B1 HfN, neutral H in an interstitial position (H_i), nitrogen-rich, 32 atoms/cell by PET-OMat-S (machine-learned potential) → defect formation energy 1.36 eV